r2SCAN+U predicts that Sr2La3Co4FeO15 (space group No. 160) has a first-neighbor distance r(Co–O) of 1.91 Å, a first-neighbor distance r(Fe–O) of 1.93 Å, a first-neighbor distance r(La–O) of 2.65 Å and a first-neighbor distance r(Sr–O) of 2.71 Å.
r2SCAN meta-GGA predicts that MnAu8In2 (space group No. 12) has a first-neighbor distance r(Mn–Au) of 2.78 Å, a first-neighbor distance r(Au–In) of 2.86 Å and a first-neighbor distance r(Au–Au) of 2.87 Å.
r2SCAN meta-GGA predicts that SrGa3CmO7 (space group No. 35) has a first-neighbor distance r(Ga–O) of 1.79 Å, a minimum Cm–O interatomic distance of 2.36 Å and a first-neighbor distance r(Sr–O) of 2.54 Å.
r2SCAN+rVV10 gives CsLaGeS4 (space group No. 11) a first-neighbor distance r(Ge–S) of 2.18 Å, a first-neighbor distance r(La–S) of 2.91 Å and a first-neighbor distance r(Cs–S) of 3.47 Å.
r2SCAN+rVV10 predicts that Pd2ZrSe3 (space group No. 11) has a first-neighbor distance r(Pd–Se) of 2.46 Å and a first-neighbor distance r(Zr–Se) of 2.63 Å.
r2SCAN+rVV10 gives Tl3Mg2SbTe6 (space group C2/m) a first-neighbor distance r(Mg–Te) of 2.96 Å, a first-neighbor distance r(Sb–Te) of 3.04 Å and a first-neighbor distance r(Tl–Te) of 3.20 Å.
r2SCAN+rVV10 predicts that C12H10Br2N2Zn (space group No. 2) has a first-neighbor distance r(H–C) of 1.08 Å, a first-neighbor distance r(N–C) of 1.29 Å, a first-neighbor distance r(N–Zn) of 2.04 Å and a first-neighbor distance r(Zn–Br) of 2.33 Å.
r2SCAN meta-GGA predicts that ordered Ba0.625Sr0.125Ca0.25 (space group No. 26) has a first-neighbor distance r(Ba–Ba) of 4.29 Å, a first-neighbor distance r(Ba–Ca) of 4.29 Å and a first-neighbor distance r(Sr–Ca) of 4.29 Å.
r2SCAN+U gives Na3Mo(PO4)2 (space group No. 164) a first-neighbor distance r(P–O) of 1.49 Å, a first-neighbor distance r(Mo–O) of 2.10 Å and a first-neighbor distance r(Na–O) of 2.15 Å.
r2SCAN meta-GGA gives CuNi5Te8 (space group No. 216) a first-neighbor distance r(Ni–Te) of 2.48 Å and a first-neighbor distance r(Cu–Te) of 2.52 Å.
r2SCAN+rVV10 predicts that K2Se2 (space group P-62m) has a first-neighbor distance r(Se–Se) of 2.41 Å and a first-neighbor distance r(K–Se) of 3.27 Å.
r2SCAN meta-GGA predicts that DyCoSi (space group No. 62) has a first-neighbor distance r(Co–Si) of 2.38 Å and a first-neighbor distance r(Dy–Co) of 2.81 Å.
r2SCAN+rVV10 gives C7H5Br2NO (space group No. 19) a first-neighbor distance r(H–N) of 1.02 Å, a first-neighbor distance r(C–H) of 1.08 Å, a first-neighbor distance r(C–O) of 1.23 Å, a first-neighbor distance r(C–C) of 1.39 Å and a first-neighbor distance r(C–Br) of 1.89 Å.
r2SCAN meta-GGA predicts that SmPdHg (space group No. 189) has a first-neighbor distance r(Pd–Hg) of 2.82 Å and a first-neighbor distance r(Sm–Pd) of 3.05 Å.
r2SCAN meta-GGA predicts that Eu3Rh (space group No. 62) has a first-neighbor distance r(Eu–Rh) of 2.86 Å.
r2SCAN meta-GGA gives CaIr2As2 (space group No. 154) a first-neighbor distance r(Ir–As) of 2.33 Å and a first-neighbor distance r(Ca–As) of 3.07 Å.